First-principles data

| formula | space group | case | functional | result |
|---|---|---|---|---|
| Ti3TaCo8 | R3m | neutral Co vacancy (site 1 of 4), 36-atom cell | PBEsol | density of states within about 0.4 eV of the Fermi level 1.346 states/eV per atom; net spin moment of the cell 0.000 μB; largest spin moment on one atom 0.000 μB |
| PtRu₆ | C2/m | neutral interstitial C atom, calculated in a cell of 35 atoms | PBEsol | density of states within about 0.4 eV of the Fermi level 0.947 states/eV per atom |